Simulation summary

A Ga atom (bonded to 4 O; 3.95 Å from the defect) at interstitial H (charge -1; as a hydroxyl; nearest metals Ga at 2.4 Å, In at 2.8 Å, Zn at 2.9 Å, Zn at 3.0 Å and Ga at 3.6 Å) in amorphous 3:2:1 indium-gallium-zinc oxide was studied in DFT (r2SCAN) (remark: such values missed their lab check; a learned potential made the glass; it may ionize in a larger cell; metals trap two of the electrons, and in HSE06 such forms are almost never as stable as charge +1; includes a lasting rearrangement of the glass), where its quadrupole coupling C_Q of ⁷¹Ga equals 9.4 MHz and its field-gradient asymmetry η equals 0.59. Within r²SCAN on HSE06 geometries, B_C-B_C in cubic carbon in Fd-3m, No. 227 (charge -1, spin 1/2, about D3d symmetry, nucleus: C with 4 C at 1.53 to 1.54 Å, 3.81 Å from the atom with the most spin, mean of 6 alike) is found to have a net spin on the atom (in its Voronoi cell) of 0.006 electrons. Within PBEsol on r²SCAN geometries, Pt interstitial in a-W36Si14N50 (initial guess: largest voids, structure relaxed, mean across sites) (remark: the same calculation in r2SCAN missed its lab check; a learned potential made the glass; the glass settled further at some sites; single hops understate the barrier to diffusion) is found to have a barrier of the easiest single hop of 1.20 eV and a solution energy at the easiest hop's saddle (against bulk Pt) of 1.63 eV. An O atom (bonded to 2 In and 2 Zn at 2.04 to 2.15 Å) in a-InZnO (In:Zn = 1:2) (pristine, quenched model 3) was studied in LAK on r²SCAN geometries (remark: such values missed their lab check; a learned potential made the glass), where its quadrupole coupling C_Q of ¹⁷O equals 1.52 MHz. The point defect Sr_Si in beta-silicon nitride in P6_3/m, No. 176 (q = -2, off-site relaxation to a geometry resembling Sr_i + neighboring vacancy) was studied in DFT-PBEsol (remark: its small supercell probably lowers the symmetry), where its distance from Sr to N (the 5th nearest N among the neighbors of Sr and of its starting site) equals 4.05 Å and its stretching force constant between Sr and N (the 5th nearest N among the neighbors of Sr and of its starting site) equals -0.3 eV/Å². Within optB88-vdW//rev-vdW-DF2, AlCpI adsorbed on Al/Cu-terminated η2-CuAl(001) (axes b < c < a) (remark: the same calculation in rev-vdW-DF2 missed its lab check; an adsorbate has partly split) is found to have a formation energy (against Al(s), CH4(g), HI(g) and H2(g)) of 3.26 eV. Sn–N bond scission by HCl(aq) in the SnF3-NHSn(OH)3 cluster model of an oxidized Sn nitride surface (microsolvated by 3 additional H2O, c(preassociated etchant) = 1 mol/L, entering ligand first adds to the metal center) was studied in r²SCAN-D4/SMD//B3LYP-D4 (remark: this method missed its lab check; includes the metal's uptake of water; the metal may hold too few waters; forms with a further bridge, which can be much lower, were left out), where its Gibbs energy of the reactant complex relative to the separated reactants (25 °C) equals -170.5 kJ/mol, its Gibbs energy of the first transition state relative to the separated reactants (Sn-Cl forms, 25 °C) equals -134.7 kJ/mol, its Gibbs energy of the intermediate relative to the separated reactants (with the bond whole and a new group other than water on the metal, 25 °C) equals -221.4 kJ/mol and its Gibbs energy of the product complex relative to the separated reactants (25 °C) equals -226.0 kJ/mol. W solute in tetragonal Ru2Al3 in I4/mmm, No. 139 (Δμ_i ≤ 0 and vacancy E_f ≥ 0 as the only bounds on the rich limits, no limits from other compounds) was studied in RPBE on r²SCAN geometries (remark: the same calculation in r2SCAN missed its lab check), where its equilibrium activation energy of diffusion by Al vacancies, from its most stable site (Ru-rich) equals 3.02 eV and its equilibrium activation energy of diffusion by Al vacancies, from its most stable site (Al-rich) equals 4.42 eV. the loss of one O atom from adsorbed MoO2Br2 to the Mo(321) surface, leaving MoOBr2* and O*, at an aluminum precoverage of 5.4 atoms per nm² (surface cell area 1.11 nm²) was studied in harmonic transition-state theory on optB88-vdW//rev-vdW-DF2 (remark: the same calculation in rev-vdW-DF2 missed its lab check on clean surfaces' barriers; may be too fast, as any rise to the separated fragments isn't counted), where its log10 of the reaction probability per collision from the gas (300 °C) equals 0.0. Within B3LYP-D4/C-PCM, transition state 2 for aqueous-phase rupture of the Si–Ge bond by H₂O in a Si(OH)2F-GeH3 cluster representing SiGe (3 further explicit waters, in pure water, associative path; at this point: Si-Ge breaks) is found to have a Si-Ge distance (bond to the leaving group) of 3.162 Å and a magnitude of the imaginary frequency of 74 cm-1. Within rev-vdW-DF2, the band of the rock of CH3 bonded to N (the highest in wavenumber of 3 such; 2 modes per cell) at the reacting site after the step SiMe2(NMe2)2 → SiMe2(NMe2)* + NMe2* on clean monoclinic HfO2(-111) surface (cell area 1.3 nm²) (remark: such values missed their lab check in r2SCAN+rVV10; the product may have lower forms) is found to have a harmonic wavenumber (intensity-weighted mean) of 1218 cm-1. Within DFT-PBEsol, C substituting for Si at the coincidence interface of tetragonal MoSi2(110) with bcc Ta(110) (one solute atom per 1.06 nm², matched at 3:7 surface cells, rotated by 24.7°, Ta strained by 1.4% and -3.1%) (remark: the same calculation in r2SCAN missed its lab check; an idealized interface, with no sites tried inside the Ta; the conductor would break within itself first) is found to have a Rice-Wang change in the work of separation per solute atom (negative if embrittling) (solute on the Ta fracture surface) of -1.77 eV.